Calculated properties

Crystal & System & Theory & Remark & Result \\
\hline
gas-phase silyl group transfer between AlF$_3$ and SiH$_2$Cl$_2$ producing Al(SiHCl$_2$)F$_2$ and HF & - & transition-state theory with Eckart tunneling on CCSD(T)//ωB97X-D3(BJ) & not checked against measurements & log10 k$_{HPL}$ at 100 °C (k in cm³/molecule/s) -39.4; log10 k$_{HPL}$ at 200 °C (k in cm³/molecule/s) -34.0; log10 k$_{HPL}$ at 300 °C (k in cm³/molecule/s) -30.4; log10 k$_{HPL}$ at 400 °C (k in cm³/molecule/s) -27.8 \\
the gas-phase reaction Al(CH3CH(CH3)O)(CH3)2 + Si(OH)2(OSiH3)2 → Al(OSi(OH)(OSiH3)2)(CH3CH(CH3)O)(CH3) + CH4 & second reactant: a molecular model of a geminal silanol; surface modeled: silica & transition-state theory with Eckart tunneling on PW6B95-D3(BJ)//ωB97X-D3(BJ) & not checked against measurements; overstated, as the saddle lies below the reactants & log10 k$_{HPL}$ at 100 °C (k in cm³/molecule/s) -12.7; log10 k$_{HPL}$ at 200 °C (k in cm³/molecule/s) -13.9; log10 k$_{HPL}$ at 300 °C (k in cm³/molecule/s) -14.7; log10 k$_{HPL}$ at 400 °C (k in cm³/molecule/s) -15.1 \\
gas-phase addition of SiH$_4$ to MoO$_2$Cl$_2$ to form MoO(SiH$_3$)(OH)Cl$_2$ & - & transition-state theory with Eckart tunneling on r²SCAN-D4//ωB97X-D3(BJ) & not checked against measurements; may be far slower at low pressure & log10 k$_{HPL}$ at 100 °C (k in cm³/molecule/s) -36.2; log10 k$_{HPL}$ at 200 °C (k in cm³/molecule/s) -31.5; log10 k$_{HPL}$ at 300 °C (k in cm³/molecule/s) -28.3; log10 k$_{HPL}$ at 400 °C (k in cm³/molecule/s) -26.0 \\
gas-phase reaction Si(CH3)2(N(CH3)2)2 + Si(NH2)(OSiH3)3 → Si(CH3)2(N(CH3)2)(NHSi(OSiH3)3) + HN(CH3)2 & second reactant: a molecular model of an amino group on oxide; surface modeled: silicon oxynitride & transition-state theory with Eckart tunneling on PW6B95-D3(BJ)//ωB97X-D3(BJ) & not checked against measurements & log10 k$_{HPL}$ at 100 °C (k in cm³/molecule/s) -33.1; log10 k$_{HPL}$ at 200 °C (k in cm³/molecule/s) -29.9; log10 k$_{HPL}$ at 300 °C (k in cm³/molecule/s) -27.9; log10 k$_{HPL}$ at 400 °C (k in cm³/molecule/s) -26.4 \\
gas-phase addition of BCl$_3$ to MoO$_2$F$_2$ to form MoO(BCl$_2$O)ClF$_2$ & - & transition-state theory with Eckart tunneling on CCSD(T)//ωB97X-D3(BJ) & not checked against measurements; a lower saddle may exist; may be far slower at low pressure; its basis overbinds saddles with such heavy atoms, so the barrier is probably too low & log10 k$_{HPL}$ at 100 °C (k in cm³/molecule/s) -17.0; log10 k$_{HPL}$ at 200 °C (k in cm³/molecule/s) -16.5; log10 k$_{HPL}$ at 300 °C (k in cm³/molecule/s) -16.1; log10 k$_{HPL}$ at 400 °C (k in cm³/molecule/s) -15.8 \\
the gas-phase protolysis ZrF4 + N2H4 → Zr(NH2NH)F3 + HF & - & transition-state theory with Eckart tunneling on CCSD(T)//ωB97X-D3(BJ) & the same calculation in ωB97M-V missed its lab check on rates; its basis overbinds saddles with such heavy atoms, so the barrier is probably too low & log10 k$_{HPL}$ at 100 °C (k in cm³/molecule/s) -18.0; log10 k$_{HPL}$ at 200 °C (k in cm³/molecule/s) -17.1; log10 k$_{HPL}$ at 300 °C (k in cm³/molecule/s) -16.4; log10 k$_{HPL}$ at 400 °C (k in cm³/molecule/s) -16.0 \\
gas-phase reaction Al(CH3CH(CH3)O)(CH3)2 + Si(OCH3)(OSiH3)3 → Al(OSi(OSiH3)3)(CH3)2 + CH3CH(CH3)OCH3 & second reactant: a molecular model of a methoxy group; surface modeled: silica & transition-state theory with Eckart tunneling on r²SCAN-D4//ωB97X-D3(BJ) & not checked against measurements & log10 k$_{HPL}$ at 100 °C (k in cm³/molecule/s) -32.1; log10 k$_{HPL}$ at 200 °C (k in cm³/molecule/s) -29.1; log10 k$_{HPL}$ at 300 °C (k in cm³/molecule/s) -27.1; log10 k$_{HPL}$ at 400 °C (k in cm³/molecule/s) -25.6 \\
gas-phase reaction Ru(EtCp)(dmpd) + Si(NH2)4 → Ru(NHSi(NH2)3)(dmpd) + EtCpH & second reactant: a molecular model of an amino group; surface modeled: silicon nitride; EtCpH: 1-ethylcyclopentadiene, dmpd: 2,4-dimethylpentadienyl & transition-state theory with Eckart tunneling on r²SCAN-D4//ωB97X-D3(BJ) & not checked against measurements; another of the model's groups binds in the highest saddle, which may lie too low & log10 k$_{HPL}$ at 100 °C (k in cm³/molecule/s) -35.0; log10 k$_{HPL}$ at 200 °C (k in cm³/molecule/s) -31.1; log10 k$_{HPL}$ at 300 °C (k in cm³/molecule/s) -28.5; log10 k$_{HPL}$ at 400 °C (k in cm³/molecule/s) -26.7 \\
gas-phase silyl group transfer between NbI$_5$ and SiH$_4$ producing Nb(SiH$_3$)I$_4$ and HI & - & transition-state theory with Eckart tunneling on PW6B95-D3(BJ)//ωB97X-D3(BJ) & not checked against measurements & log10 k$_{HPL}$ at 100 °C (k in cm³/molecule/s) -25.8; log10 k$_{HPL}$ at 200 °C (k in cm³/molecule/s) -23.2; log10 k$_{HPL}$ at 300 °C (k in cm³/molecule/s) -21.4; log10 k$_{HPL}$ at 400 °C (k in cm³/molecule/s) -20.2 \\
gas-phase silylation Ti(N(CH3)2)3Cp + Si2H6 → Ti(N(CH3)2)2(SiH3)Cp + SiH3N(CH3)2 & - & transition-state theory with Eckart tunneling on PW6B95-D3(BJ)//ωB97X-D3(BJ) & not checked against measurements & log10 k$_{HPL}$ at 100 °C (k in cm³/molecule/s) -32.0; log10 k$_{HPL}$ at 200 °C (k in cm³/molecule/s) -29.0; log10 k$_{HPL}$ at 300 °C (k in cm³/molecule/s) -27.0; log10 k$_{HPL}$ at 400 °C (k in cm³/molecule/s) -25.6 \\
the gas-phase oxidative addition W(CO)5 + CH3CH2I → W(C2H5)I(CO)5 & - & transition-state theory with Eckart tunneling on ωB97M-V//ωB97X-D3(BJ) & this method missed its lab check on rates; may be far slower at low pressure; backside and radical paths weren't searched & log10 k$_{HPL}$ at 100 °C (k in cm³/molecule/s) -22.3; log10 k$_{HPL}$ at 200 °C (k in cm³/molecule/s) -20.8; log10 k$_{HPL}$ at 300 °C (k in cm³/molecule/s) -19.7; log10 k$_{HPL}$ at 400 °C (k in cm³/molecule/s) -19.0 \\
gas-phase addition of HCHO to WO$_2$Cl$_2$ to form W(HCOO)(OH)Cl$_2$ & - & transition-state theory with Eckart tunneling on r²SCAN-D4//ωB97X-D3(BJ) & not checked against measurements; needs a change of spin, so may be far slower; may be far slower at low pressure; a path in another spin may be far faster; strong spin-orbit coupling is left out & log10 of the high-pressure rate constant k$_∞$ (cm³ molecule⁻¹ s⁻¹) on the singlet potential energy surface at T = 100 °C -39.7; log10 of the high-pressure rate constant k$_∞$ (cm³ molecule⁻¹ s⁻¹) on the singlet potential energy surface at T = 200 °C -34.9; log10 of the high-pressure rate constant k$_∞$ (cm³ molecule⁻¹ s⁻¹) on the singlet potential energy surface at T = 300 °C -31.6; log10 of the high-pressure rate constant k$_∞$ (cm³ molecule⁻¹ s⁻¹) on the singlet potential energy surface at T = 400 °C -29.2 \\
gas-phase silyl group transfer between MoO$_2$I$_2$ and SiH$_4$ producing MoO$_2$(SiH$_3$)I and HI & - & transition-state theory with Eckart tunneling on ωB97M-V//ωB97X-D3(BJ) & not checked against measurements & log10 k$_{HPL}$ at 100 °C (k in cm³/molecule/s) -35.0; log10 k$_{HPL}$ at 200 °C (k in cm³/molecule/s) -30.2; log10 k$_{HPL}$ at 300 °C (k in cm³/molecule/s) -27.1; log10 k$_{HPL}$ at 400 °C (k in cm³/molecule/s) -24.9 \\
gas-phase SiH$_4$ activation by Ir(acac)(CO)$_2$ via oxidative addition to form IrH(SiH$_3$)(acac)(CO)$_2$ & acac: acetylacetonate & transition-state theory with Eckart tunneling on PW6B95-D3(BJ)//ωB97X-D3(BJ) & the same calculation in ωB97M-V missed its lab check on rates; may be far slower at low pressure & log10 k$_{HPL}$ at 100 °C (k in cm³/molecule/s) -22.3; log10 k$_{HPL}$ at 200 °C (k in cm³/molecule/s) -20.3; log10 k$_{HPL}$ at 300 °C (k in cm³/molecule/s) -19.0; log10 k$_{HPL}$ at 400 °C (k in cm³/molecule/s) -18.1 \\
the gas-phase ligand exchange SiH2I2 + SiH2Cl2 → SiH2ClI + SiH2ClI & - & transition-state theory with Eckart tunneling on CCSD(T)//ωB97X-D3(BJ) & not checked against measurements; its basis overbinds saddles with such heavy atoms, so the barrier is probably too low & log10 k$_{HPL}$ at 100 °C (k in cm³/molecule/s) -36.8; log10 k$_{HPL}$ at 200 °C (k in cm³/molecule/s) -32.1; log10 k$_{HPL}$ at 300 °C (k in cm³/molecule/s) -29.1; log10 k$_{HPL}$ at 400 °C (k in cm³/molecule/s) -26.9 \\
the gas-phase ligand exchange SiCl4 + AlI3 → SiCl3I + AlClI2 & - & transition-state theory with Eckart tunneling on PW6B95-D3(BJ)//ωB97X-D3(BJ) & not checked against measurements & log10 k$_{HPL}$ at 100 °C (k in cm³/molecule/s) -24.1; log10 k$_{HPL}$ at 200 °C (k in cm³/molecule/s) -22.2; log10 k$_{HPL}$ at 300 °C (k in cm³/molecule/s) -20.9; log10 k$_{HPL}$ at 400 °C (k in cm³/molecule/s) -20.0 \\
gas-phase reaction Si(CH3)3(N(CH3)2) + Si(OH)(CH3)(OSiH3)2 → Si(CH3)(OSiH3)2(OSi(CH3)3) + HN(CH3)2 & second reactant: a molecular model of a silanol beside a methyl; surface modeled: a low-k organosilicate & transition-state theory with Eckart tunneling on PBE0-D3(BJ)//ωB97X-D3(BJ) & not checked against measurements; part of the path wasn't followed, so the barrier may be higher & log10 k$_{HPL}$ at 100 °C (k in cm³/molecule/s) -21.6; log10 k$_{HPL}$ at 200 °C (k in cm³/molecule/s) -20.8; log10 k$_{HPL}$ at 300 °C (k in cm³/molecule/s) -20.3; log10 k$_{HPL}$ at 400 °C (k in cm³/molecule/s) -19.9 \\
gas-phase reaction MoO$_2$F$_2$ + HI → MoO$_2$FI + HF & - & transition-state theory with Eckart tunneling on r²SCAN-D4//ωB97X-D3(BJ) & the same calculation in ωB97M-V missed its lab check on rates & log10 k$_{HPL}$ at 100 °C (k in cm³/molecule/s) -19.0; log10 k$_{HPL}$ at 200 °C (k in cm³/molecule/s) -17.8; log10 k$_{HPL}$ at 300 °C (k in cm³/molecule/s) -17.0; log10 k$_{HPL}$ at 400 °C (k in cm³/molecule/s) -16.4 \\
the gas-phase reaction SiCl3(CH2CH2CH3) + SiH3OSiOSiH3 → SiCl(OSiH3)2(SiCl2(CH2CH2CH3)) & second reactant: a molecular model of a twofold Si, which is a silylene; surface modeled: silica & transition-state theory with Eckart tunneling on PW6B95-D3(BJ)//ωB97X-D3(BJ) & not checked against measurements & log10 k$_{HPL}$ at 100 °C (k in cm³/molecule/s) -22.2; log10 k$_{HPL}$ at 200 °C (k in cm³/molecule/s) -20.9; log10 k$_{HPL}$ at 300 °C (k in cm³/molecule/s) -20.0; log10 k$_{HPL}$ at 400 °C (k in cm³/molecule/s) -19.4 \\
the gas-phase abstraction Ni(tmeda)Cl2 + CH3 → Ni(CH3N(CH3)CH2CHN(CH3)CH3)Cl2 + CH4 & tmeda: tetramethylethylenediamine & transition-state theory with Eckart tunneling on PBE0-D3(BJ)//ωB97X-D3(BJ) & not checked against measurements; spin-contaminated & log10 k$_{HPL}$ at 100 °C (k in cm³/molecule/s) -16.5; log10 k$_{HPL}$ at 200 °C (k in cm³/molecule/s) -16.0; log10 k$_{HPL}$ at 300 °C (k in cm³/molecule/s) -15.6; log10 k$_{HPL}$ at 400 °C (k in cm³/molecule/s) -15.2 \\
the gas-phase reaction Hf(MeCp)2(CH3)2 + Si(OH)2(OSiH3)2 → Hf(OSi(OH)(OSiH3)2)(MeCp)(CH3)2 + MeCpH & second reactant: a molecular model of a geminal silanol; surface modeled: silica; MeCpH: 1-methylcyclopentadiene & transition-state theory with Eckart tunneling on r²SCAN-D4//ωB97X-D3(BJ) & not checked against measurements; part of the path wasn't followed, so the barrier may be higher & log10 k$_{HPL}$ at 100 °C (k in cm³/molecule/s) -21.3; log10 k$_{HPL}$ at 200 °C (k in cm³/molecule/s) -20.5; log10 k$_{HPL}$ at 300 °C (k in cm³/molecule/s) -20.0; log10 k$_{HPL}$ at 400 °C (k in cm³/molecule/s) -19.6 \\
the gas-phase protolysis GeH4 + N2H4 → GeH3NHNH2 + H2 & - & transition-state theory with Eckart tunneling on CCSD(T)//ωB97X-D3(BJ) & the same calculation in ωB97M-V missed its lab check on rates; its basis overbinds saddles with such heavy atoms, so the barrier is probably too low & log10 k$_{HPL}$ at 100 °C (k in cm³/molecule/s) -40.5; log10 k$_{HPL}$ at 200 °C (k in cm³/molecule/s) -34.7; log10 k$_{HPL}$ at 300 °C (k in cm³/molecule/s) -30.8; log10 k$_{HPL}$ at 400 °C (k in cm³/molecule/s) -28.0 \\
gas-phase oxidative addition of N$_2$H$_4$ to RhCl(CO)$_2$ to form Rh(NH$_2$)$_2$Cl(CO)$_2$ & - & transition-state theory with Eckart tunneling on ωB97M-V//ωB97X-D3(BJ) & this method missed its lab check on rates; spin-contaminated; may be far slower at low pressure; the pair may be trapped as a complex & log10 k$_{HPL}$ at 100 °C (k in cm³/molecule/s) -24.7; log10 k$_{HPL}$ at 200 °C (k in cm³/molecule/s) -22.6; log10 k$_{HPL}$ at 300 °C (k in cm³/molecule/s) -21.1; log10 k$_{HPL}$ at 400 °C (k in cm³/molecule/s) -20.0 \\
abstraction Al(CH$_3$)$_2$Cl(g) + CH$_3$(g) → Al(CH$_2$)(CH$_3$)Cl(g) + CH$_4$(g) & - & transition-state theory with Eckart tunneling on CCSD(T)//ωB97X-D3(BJ) & this method's rates of abstraction were about tenfold off measurements & log10 k$_{HPL}$ at 100 °C (k in cm³/molecule/s) -18.9; log10 k$_{HPL}$ at 200 °C (k in cm³/molecule/s) -17.8; log10 k$_{HPL}$ at 300 °C (k in cm³/molecule/s) -17.0; log10 k$_{HPL}$ at 400 °C (k in cm³/molecule/s) -16.3 \\
gas-phase reaction Ru(C2H5)Cp(CO) + Si(CH3)(OSiH3)3 → Ru(Si(OSiH3)3)(C2H5)(CH3)Cp(CO) & second reactant: a molecular model of a methyl; surface modeled: a low-k organosilicate & transition-state theory with Eckart tunneling on ωB97M-V//ωB97X-D3(BJ) & not checked against measurements; another of the model's groups binds in the highest saddle, which may lie too low; part of the path wasn't followed, so the barrier may be higher & log10 k$_{HPL}$ at 100 °C (k in cm³/molecule/s) -27.0; log10 k$_{HPL}$ at 200 °C (k in cm³/molecule/s) -25.0; log10 k$_{HPL}$ at 300 °C (k in cm³/molecule/s) -23.6; log10 k$_{HPL}$ at 400 °C (k in cm³/molecule/s) -22.6 \\
exchange reaction SiCl$_4$(g) + SiH$_2$I$_2$(g) → SiCl$_3$I(g) + SiH$_2$ClI(g) & - & transition-state theory with Eckart tunneling on CCSD(T)//ωB97X-D3(BJ) & not checked against measurements; its basis overbinds saddles with such heavy atoms, so the barrier is probably too low & log10 k$_{HPL}$ at 100 °C (k in cm³/molecule/s) -41.6; log10 k$_{HPL}$ at 200 °C (k in cm³/molecule/s) -35.9; log10 k$_{HPL}$ at 300 °C (k in cm³/molecule/s) -32.2; log10 k$_{HPL}$ at 400 °C (k in cm³/molecule/s) -29.6 \\
oxidative addition PtCl₂(CO)(g) + Si₂H₆(g) → Pt(SiH₃)₂Cl₂(CO)(g) & - & transition-state theory with Eckart tunneling on r²SCAN-D4//ωB97X-D3(BJ) & the same calculation in ωB97M-V missed its lab check on rates; in ωB97M-V at 300 °C it's limited by collisions, so only an upper bound; overstated, as the saddle lies below the reactants; may be far slower at low pressure & log10 k$_{HPL}$ at 100 °C (k in cm³/molecule/s) -9.5; log10 k$_{HPL}$ at 200 °C (k in cm³/molecule/s) -9.5; log10 k$_{HPL}$ at 300 °C (k in cm³/molecule/s) -9.4; log10 k$_{HPL}$ at 400 °C (k in cm³/molecule/s) -9.6 \\
exchange reaction Rh(CH$_2$CHCH$_2$)(CO)$_2$(g) + SiH$_2$Cl$_2$(g) → RhCl(CO)$_2$(g) + SiH$_2$ClCH$_2$CHCH$_2$(g) & - & transition-state theory with Eckart tunneling on r²SCAN-D4//ωB97X-D3(BJ) & not checked against measurements & log10 k$_{HPL}$ at 100 °C (k in cm³/molecule/s) -28.2; log10 k$_{HPL}$ at 200 °C (k in cm³/molecule/s) -25.6; log10 k$_{HPL}$ at 300 °C (k in cm³/molecule/s) -23.8; log10 k$_{HPL}$ at 400 °C (k in cm³/molecule/s) -22.6 \\
the gas-phase ligand exchange SiF4 + Al(CH3)2Cl → SiClF3 + Al(CH3)2F & - & transition-state theory with Eckart tunneling on CCSD(T)//ωB97X-D3(BJ) & not checked against measurements & log10 k$_{HPL}$ at 100 °C (k in cm³/molecule/s) -19.7; log10 k$_{HPL}$ at 200 °C (k in cm³/molecule/s) -18.6; log10 k$_{HPL}$ at 300 °C (k in cm³/molecule/s) -17.9; log10 k$_{HPL}$ at 400 °C (k in cm³/molecule/s) -17.4 \\
gas-phase oxidative addition of H$_2$ to Ru(CO)$_3$ to form RuH$_2$(CO)$_3$ & - & transition-state theory with Eckart tunneling on PBE0-D3(BJ)//ωB97X-D3(BJ) & the same calculation in ωB97M-V missed its lab check on rates; in ωB97M-V at 300 °C it's limited by collisions, so only an upper bound; overstated, as the saddle lies below the reactants; may be far slower at low pressure & log10 k$_{HPL}$ at 100 °C (k in cm³/molecule/s) -8.8; log10 k$_{HPL}$ at 200 °C (k in cm³/molecule/s) -8.8; log10 k$_{HPL}$ at 300 °C (k in cm³/molecule/s) -8.7; log10 k$_{HPL}$ at 400 °C (k in cm³/molecule/s) -8.7 \\
gas-phase conversion of Ru(trimethylenemethane)(CO)$_2$ to Ru(SiH$_3$)$_2$(trimethylenemethane)(CO)$_2$ by oxidative addition of Si$_2$H$_6$ & tmm: trimethylenemethane & transition-state theory with Eckart tunneling on PBE0-D3(BJ)//ωB97X-D3(BJ) & the same calculation in ωB97M-V missed its lab check on rates; overstated, as the saddle lies below the reactants; may be far slower at low pressure & log10 k$_{HPL}$ at 100 °C (k in cm³/molecule/s) -11.4; log10 k$_{HPL}$ at 200 °C (k in cm³/molecule/s) -12.2; log10 k$_{HPL}$ at 300 °C (k in cm³/molecule/s) -12.6; log10 k$_{HPL}$ at 400 °C (k in cm³/molecule/s) -12.9 \\
gas-phase ligand exchange TiCpCl3 + AlH3 → TiHCpCl2 + AlH2Cl & - & transition-state theory with Eckart tunneling on PW6B95-D3(BJ)//ωB97X-D3(BJ) & not checked against measurements; in ωB97M-V at 300 °C it's limited by collisions, so only an upper bound; overstated, as the saddle lies below the reactants & log10 k$_{HPL}$ at 100 °C (k in cm³/molecule/s) -9.4; log10 k$_{HPL}$ at 200 °C (k in cm³/molecule/s) -9.3; log10 k$_{HPL}$ at 300 °C (k in cm³/molecule/s) -9.3; log10 k$_{HPL}$ at 400 °C (k in cm³/molecule/s) -9.5 \\